- BAs [P6₃/mmc], freestanding sheet, 4 monolayers: rev-vdW-DF2 conduction band minimum below the vacuum level 5.15 eV
- ScAl₂P₃(112̄0) [P6̄m2], slab thickness = 3.6 Å: DFT (PBE) conduction band minimum below the vacuum level 4.63 eV
- hexagonal La₂O₃(0001), slab thickness = 12.1 Å: r²SCAN+rVV10 conduction band minimum below the vacuum level 1.31 eV [experiment: La2O3 (P-3m1): electron affinity = 1.9 eV]
- BaHCl [P4/nmm], (100) surface, 8.7 Å film: DFT (PBE) conduction band minimum below the vacuum level 1.21 eV
- Na₂H₆SnO₆ [R3̄], freestanding sheet, layer number N = 1: vdW-DF-C09 conduction band minimum below the vacuum level 2.10 eV
- AlInO3 [P63/mmc], (10-10) surface, 11.4 Å film: DFT (r2SCAN) conduction band minimum below the vacuum level 3.87 eV
- Sn₂GeSe₆ [C2/m], freestanding sheet, layer number N = 1: DFT (r2SCAN) conduction band minimum below the vacuum level 5.47 eV
- CsBSe₃(001) [P2₁/c], slab thickness = 6.1 Å: PBE+D3(BJ) conduction band minimum below the vacuum level 2.78 eV